Crystal  Case  Method  Remark  Result
aqueous [Co(C3H5O3)(H2O)5]⁺  octahedral, quartet, ligand bound by 1 carboxyl O, protonated at alcohol O; ligand, in any protonation state: L-lactate  ωB97M-V/SMD//B3LYP-D4 with no outer waters  -  Co–O(carboxyl) Wiberg bond index 0.19; lowest Co–O(H2O) WBI 0.15; max. WBI(Co–OH2) 0.17
gas-phase reaction ZnMe(SiH3) → Zn(SiH3) + Me  -  r²SCAN-D4//PBE0-D3(BJ)  the same calculation in ωB97M-V missed its lab check  bond strength as the dissociation enthalpy at T = 298 K 277.6 kJ mol⁻¹
wurtzite AlN doped with 16.7% Y on the cation sites  ε = +1% (biaxial), (0001) film, Al40Y8N48 SQS supercell, collective wurtzite-to-wurtzite inversion via the layered-hexagonal geometry  PBEsol  not checked against measurements  polarization switching barrier 292.7 meV per formula unit; energy of the switched state referenced to the as-built state, dopants staying on the same sites 3.5 meV per formula unit
O vacancy (V_O) in an MIM stack of amorphous HfO2 with Ru(0001) electrodes  in a-HfO2, 5.2 Å from the outermost atomic plane of the electrode at interface 2, coordinated by 3 Hf, 10.5×10¹³ cm⁻²  LAK  one site in one model; includes a wider rearrangement of the stack; a lone defect's would differ; far spins add noise; not checked against measurements  E_f(EF,electrode) relative to molecular O2 4.84 eV; E_scav(O), this site → interstitial in the electrode interior (negative = exothermic) 5.93 eV; O transfer energy from this site to the nearer interface (negative = favourable) 1.68 eV
gas-phase dissociative ionization e⁻ + SiCl3(NHtBu) → SiCl2(NHtBu)⁺ + Cl + 2 e⁻  -  B2GP-PLYP-D3(BJ)//ωB97X-D3(BJ)  not checked against measurements  thermochemical threshold at 0 K 11.27 eV
SiGe (F-43m) with Ga on 6.25% of the Si sites (1.5×10²¹ cm⁻³)  ordered alloy, periodic array of neutral dopants, at the undoped r2SCAN lattice, no spin-orbit coupling  TASK on r²SCAN geometries  the same calculation in HSE06 missed its lab check  theoretical shift in band-gap energy when the undoped host is given as many holes, balanced by a uniform negative background charge 0.035 eV; conductivity effective mass of the undoped host with an equal hole concentration in jellium 0.322 m0; unscreened free-carrier plasma energy of the dopant-free host under p-type jellium doping to the same carrier concentration 2.50 eV
amorphous In-Ga-Zn oxide (In:Ga:Zn = 5:1:3)  O atom (bonded to 4 In; 3.45 Å from the defect) at interstitial H (charge +1; as a hydroxyl; nearest metals Zn at 2.4 Å, In at 2.5 Å, In at 2.8 Å, In at 3.0 Å and In at 3.1 Å)  HSE06 on r²SCAN geometries  such values missed their lab check; a learned potential made the glass; the sign means little, as η is near 1  ¹⁷O quadrupole coupling constant (C_Q) -2.45 MHz
fluorite CaF2  Zr on the Ca site (ZrCa)  r²SCAN  -  closest zirconium–fluorine distance, charge state +2 2.14 Å; displacement of Zr from the lattice site in charge state +2 0.00 Å
MoOBr3 adsorbed on the Si-terminated (10-11) surface of hexagonal MoSi2  -  detailed balance with unit sticking on rev-vdW-DF2  this method missed its lab check on binding energies; the surface itself rearranges; some starts fell apart, so it may be short-lived  log₁₀ of the desorption rate coefficient in s⁻¹ at 200 °C -16.4; log₁₀ of the desorption rate coefficient in s⁻¹ at 300 °C -10.2; log₁₀ of the desorption rate coefficient in s⁻¹ at 400 °C -5.8
AlBr/Mo(111)  -  detailed balance with unit sticking on rev-vdW-DF2  this method missed its lab check on binding energies; some starts fell apart, so it may be short-lived  log₁₀ of the desorption rate coefficient in s⁻¹ at 200 °C -21.9; log₁₀ of the desorption rate coefficient in s⁻¹ at 300 °C -15.3; log₁₀ of the desorption rate coefficient in s⁻¹ at 400 °C -10.7
Si(CH3)3(N(CH3)2) + SiH3Cl product channel of the gas-phase SiCl(CH3)3 + SiH3N(CH3)2 reaction  -  r²SCAN-D4//ωB97X-D3(BJ)  not checked against measurements  enthalpy of reaction at 298 K 16.7 kJ mol⁻¹
a-InGaZnO4  Zn atom (neighbours O at 1.90, 2.02, 2.04 and 2.32 Å; H at 1.78 Å; nearest metal Zn at 2.93 Å; 1.78 Å from the defect) at an O vacancy holding two H (charge +1; as two H on metals; the missing O was bonded to 2 In, 1 Ga and 1 Zn; nearest metals Ga at 2.1 Å, In at 2.2 Å, Zn at 2.3 Å, In at 2.5 Å and Zn at 3.2 Å)  r²SCAN  a learned potential made the glass; the structure isn't a minimum in HSE06; the isotropic part lacks core polarization; this form is never the stable one in HSE06  isotropic value of the ⁶⁷Zn hyperfine A tensor -34.0 MHz; ⁶⁷Zn hyperfine tensor eigenvalue closest to zero -19.0 MHz; ⁶⁷Zn hyperfine tensor eigenvalue of second-largest magnitude -36.5 MHz; principal ⁶⁷Zn HFCC (largest in magnitude) -46.5 MHz